First-principles data

Compound, Symmetry, Case, Theory, Remark, Result, observed
AlOsRu2ScSi3, P-1, -, r2SCAN, -, volumetric mass density 7.77 g cm⁻³; energy relative to competing phases 105 meV atom⁻¹; crystal binding energy relative to isolated atoms 5.98 eV per atom, -
La6NpTa17O54, P-1, -, HSE06, -, theoretical energy band gap 3.47 eV, -
chalcopyrite MgGeSb2, -, -, HSEsol, -, total magnetic moment per atom 0.00 μB/atom, -
Hf5Hg4N4(0001), P-6m2, -, r2SCAN, "on (0001), next to Hg", kinetic barrier to dissociative adsorption of H2 gas with the r2SCAN meta-GGA 1.81 eV; r2SCAN dissociative adsorption energy of H2 (adjacent fragments) 1.35 eV; transition-state energy ETS for dissociative adsorption of H2 (r²SCAN) 1.81 eV, -
Ta2Y5O12(10-1), C2/m, -, r²SCAN+rVV10, -, surface energy γ 1.44 J/m2, -
CdMg2Te3, Pnnm, -, r²SCAN+rVV10, -, volume 33.9 Å³ per atom, -
RuLaSi(001), P4/nmm, -, RPBE, -, E_ads(N) from RPBE -0.96 eV, -
Zr6GaN4, Cmcm, -, r2SCAN, -, volumetric mass density 7.10 g cm⁻³; energy relative to competing phases 46 meV atom⁻¹; crystal binding energy relative to isolated atoms 6.66 eV per atom; electronic density of states at the Fermi level N(EF) 0.43 per eV per atom, -
barium hydride (BaH2), Fm-3m, -, "HSE06 with spin-orbit coupling where it matters, averaged at 300 K, over all directions", -, average hole effective mass (HSE06) 0.45 mₑ, -
Sc3Si2, P4/mbm, -, r2SCAN, -, shear modulus 68 GPa; modulus of elasticity in tension 165 GPa, -
Zn9Pd2Ba, I41/amd, -, r2SCAN, -, volumetric mass density 7.72 g cm⁻³; energy relative to competing phases 16 meV atom⁻¹; crystal binding energy relative to isolated atoms 2.30 eV per atom; electronic density of states at the Fermi level N(EF) 0.52 per eV per atom, -
Nb4La3C5, Immm, -, r2SCAN, -, highest magnetic moment on any atom 0.06 μ_B; μ_0M_s 0.01 T; absolute DOS spin polarization at EF 6 %; energetic preference for ferromagnetism over the lowest-lying alternative ordering 7 meV per magnetic atom, -
Cu4O5, P-4m2, -, PBEsol, -, total magnetic moment per atom 0.00 μB/atom, -
Ba2SrTi2O7, I4/mmm, (001) surface, r²SCAN+rVV10, -, surface energy γ 0.56 J/m2, -
Fe5O7, Cm, -, r²SCAN+U, -, highest magnetic moment on any atom 3.92 μ_B; μ_0M_s 0.40 T; energetic preference for ferromagnetism over the lowest-lying alternative ordering -116 meV per magnetic atom, -
Ca3SbO(211), Pm-3m, -, r2SCAN, -, work function Φ 2.82 eV, -
ZnSr2TeO6, P21/c, -, r2SCAN, -, enthalpy of formation -2.23 eV per atom, -
BaPuO3, Pnma, -, r²SCAN+rVV10, -, volumetric mass density 8.57 g cm⁻³; energy relative to competing phases -25 meV atom⁻¹; crystal binding energy relative to isolated atoms 6.28 eV per atom, "BaPuO3 (cubic, Pm-3m): density 8.52 g/cm³"
Hg3Sb2O2F12, R-3m, -, r²SCAN+rVV10, -, enthalpy of formation -1.97 eV per atom, -
Fe3Ni18Al2B6, R-3m, (0001) surface, RPBE, -, E_ads(H) from RPBE -0.42 eV; E_ads of OH (RPBE) -0.16 eV; ΔE(*H) − ΔE(*OH) (GGA-RPBE) -0.26 eV, -
Ga2MgGeP4, I-42m, -, HSE06, -, theoretical minimum direct band gap 2.22 eV; theoretical Eg^SOC 2.19 eV, -
Al8Ni7Sr(0001), R-3m, spin polarization neglected, r2SCAN, -, surface energy γ 0.93 J/m2, -
CuNi2P2O8(13-1), P21/c, -, r²SCAN+U+rVV10, -, surface energy γ 0.97 J/m2, -
MgCaSrBaSi2O8(10-11), P3m1, -, r2SCAN, -, surface energy γ 1.30 J/m2, -